Computed values

pristine Ru(10-10), reaction [C5H14NSi]* + Hf(NMe2)4 → NMe2* + [C5H14NSi]Hf(NMe2)3* (Hf(NMe2)4 = tetrakis(dimethylamido)hafnium) at a full inhibitor layer of (dimethylamino)trimethylsilane (bound by SiMe3(NMe2) → SiC5H14N* + ½ H2; 2.2 per nm²), 0.92 nm² surface unit cell by rev-vdW-DF2//r2SCAN+rVV10 (remark: not checked against measurements; a structure isn't fully relaxed; from a constrained structure, not a true saddle; its electronic state is in doubt; r2SCAN+rVV10's magnetism here may be an artefact) -> transition-state energy referenced to the reactants at infinite separation 2.68 eV
Mo(110), with half a layer of O in threefold hollows (2×1), reaction [C4H9S]* + Hf(NMe2)4 → NMe2* + [C4H9S]Hf(NMe2)3 (Hf(NMe2)4 = tetrakis(dimethylamido)hafnium) at a full inhibitor layer of butanethiol (bound by BuSH → C4H9S* + ½ H2; 5.0 per nm²), less one molecule per cell,, 1.82 nm² cell by rev-vdW-DF2//r2SCAN+rVV10 (remark: not checked against measurements; a higher saddle may lie on the way; an inhibitor lifts off the surface, over an unknown barrier; from a constrained structure, not a true saddle; the reference layer relaxed to a lower form) -> transition-state energy referenced to the reactants at infinite separation 2.63 eV, activation energy from the adsorbed state 3.24 eV
OH-terminated amorphous HfO2 (6.7 OH nm⁻²), reaction O-H* + Hf(NEtMe)4 → O-Hf(NEtMe)3* + HNEtMe (Hf(NEtMe)4 = tetrakis(ethylmethylamido)hafnium) at a full inhibitor layer of ethanol (bound by EtOH + OH* → C2H5O* + H2O; 5.9 per nm²), less one molecule per cell,, 1.19 nm² surface unit cell by rev-vdW-DF2//r2SCAN+rVV10 (remark: not checked against measurements; one patch of a glass that a learned potential made) -> transition-state energy referenced to the reactants at infinite separation 1.66 eV, inhibitor-induced shift in transition-state energy (inhibited minus uninhibited surface, each at its best site) 3.42 eV, reaction energy before product desorption, relative to the separated reactants 0.82 eV, ΔE, separated reactants → separated products 0.54 eV
bare Co(0001), reaction C4H7O* + H2 → butanal + H* at a full inhibitor layer of butanal (bound by butanal → C4H7O* + ½ H2; 6.1 per nm²), 1.47 nm² cell by optB88-vdW//r2SCAN+rVV10 (remark: r2SCAN+rVV10 missed its lab check on layers' densities and losses; a higher saddle may lie on the way; the reference surface relaxed to a lower form; the surface rearranged as it relaxed) -> transition-state energy referenced to the reactants at infinite separation 0.19 eV
Si(100)-2×1 fully covered by H–Si–Si–NH2 dimers with the same orientation along the row, reaction N-H* + Ru(EtCp)2 → N-Ru(EtCp)* + EtCpH (Ru(EtCp)2 = bis(ethylcyclopentadienyl)ruthenium) at a full inhibitor layer of butanethiol (bound by BuSH + NH2* → C4H9S* + NH3; 3.4 per nm²), less one molecule per cell,, 1.18 nm² surface unit cell by rev-vdW-DF2//r2SCAN+rVV10 (remark: not checked against measurements) -> transition-state energy referenced to the reactants at infinite separation 2.23 eV, reaction energy before product desorption, relative to the separated reactants 1.59 eV, ΔE, separated reactants → separated products 1.66 eV
bare TiN(100) surface, reaction [C4H9S]* + Ru(EtCp)(NC4H4) → EtCp* + [C4H9S]Ru(NC4H4) (Ru(EtCp)(NC4H4) = (ethylcyclopentadienyl)(pyrrolyl)ruthenium) at a full inhibitor layer of butanethiol (bound by BuSH → C4H9S* + ½ H2; 5.6 per nm²), less one molecule per cell,, 1.78 nm² surface unit cell by rev-vdW-DF2//r2SCAN+rVV10 (remark: not checked against measurements; from a constrained structure, not a true saddle; its electronic state is in doubt; the reference layer relaxed to a lower form) -> transition-state energy referenced to the reactants at infinite separation 4.23 eV, activation energy from the adsorbed state 4.71 eV
amorphous Si3N4 with 4.3 NH2 and 4.3 NH per nm², reaction N-H* + Ru(EtCp)2 → N-Ru(EtCp)* + EtCpH (Ru(EtCp)2 = bis(ethylcyclopentadienyl)ruthenium) at a full inhibitor layer of 1,2-ethanedithiol (bound by ethanedithiol + NH2* → C2H5S2* + NH3; 3.4 per nm²), less one molecule per cell,, 1.16 nm² cell by r2SCAN+rVV10 (remark: not checked against measurements; a lower path may exist; an unconfirmed saddle; its edge-sharing tetrahedra may be unusually reactive; one patch of a glass that a learned potential made; the reference layer relaxed to a lower form; the slab has a lower form) -> transition-state energy referenced to the reactants at infinite separation 2.10 eV, activation energy from the adsorbed state 2.93 eV, inhibitor-induced shift in transition-state energy (inhibited minus uninhibited surface, each at its best site) 0.49 eV
clean c-TaN(100), distorted, reaction MoCl5 → MoCl4* + Cl* at a full inhibitor layer of pyridine (bound by pyridine → C5H4N* + ½ H2; 5.2 per nm²), less one molecule per cell,, 1.54 nm² surface unit cell by optB88-vdW//r2SCAN+rVV10 (remark: not checked against measurements; its electronic state is in doubt; the ideal slab's distortion is peculiar to this cell; the top may be a constrained point on the way into the layer) -> transition-state energy referenced to the reactants at infinite separation -2.05 eV, inhibitor-induced shift in transition-state energy (inhibited minus uninhibited surface, each at its best site) 4.69 eV
methylated amorphous SiO2 (a model of SiOCH), with 2.8 Si-CH3 and 1.4 OH per nm², carrying the product of O-H* + Mo(NMe2)4 → O-Mo(NMe2)3* + HNMe2, reaction Mo(NMe2)3* + H2 → MoH(NMe2)2* + HNMe2, 1.45 nm² surface unit cell by optB88-vdW//r2SCAN+rVV10 (remark: not checked against measurements; one patch of a glass that a learned potential made; the reference surface isn't in its lowest form; the reference surface relaxed to a lower form; the slab may have a lower form) -> transition-state energy referenced to the reactants at infinite separation 1.02 eV
pristine Cu(111), reaction Si2Cl6 → Si2Cl5* + Cl* at a full inhibitor layer of aniline (bound by aniline → C6H6N* + ½ H2; 5.4 per nm²), less one molecule per cell,, 1.48 nm² surface unit cell by rev-vdW-DF2//r2SCAN+rVV10 (remark: not checked against measurements; an unconfirmed saddle; the inhibitors move aside, over an unknown barrier) -> transition-state energy referenced to the reactants at infinite separation 2.06 eV, activation energy from the adsorbed state 2.37 eV, inhibitor-induced shift in transition-state energy (inhibited minus uninhibited surface, each at its best site) 1.80 eV
pristine W(110), reaction Mo(NtBu)2(NMe2)2 → Mo(NtBu)2(NMe2)* + NMe2* (Mo(NtBu)2(NMe2)2 = bis(tert-butylimido)bis(dimethylamido)molybdenum) at a full inhibitor layer of butanethiol (bound by BuSH → C4H9S* + ½ H2; 6.1 per nm²), less one molecule per cell,, 1.48 nm² surface unit cell by rev-vdW-DF2//r2SCAN+rVV10 (remark: not checked against measurements; a surface atom is drawn up, over an unknown barrier; from a constrained structure, not a true saddle; the reference layer relaxed to a lower form) -> transition-state energy referenced to the reactants at infinite separation 6.17 eV, activation energy from the adsorbed state 6.84 eV, inhibitor-induced shift in transition-state energy (inhibited minus uninhibited surface, each at its best site) 10.92 eV
wurtzite CoO(0001) with 5.7 bridging OH per nm² (a model of cobalt's native oxide), reaction O-H* + MoO2Cl2 → O-MoO2Cl* + HCl at a full inhibitor layer of 3-hexyne (bound by hexyne + H* → C6H11*; 2.8 per nm²), 1.40 nm² cell by HSE06-D3(BJ)//r2SCAN+rVV10 (remark: not checked against measurements; a higher saddle may lie on the way; an unconfirmed saddle) -> transition-state energy referenced to the reactants at infinite separation 0.65 eV, activation energy from the adsorbed state 1.05 eV, inhibitor-induced shift in transition-state energy (inhibited minus uninhibited surface, each at its best site) 2.18 eV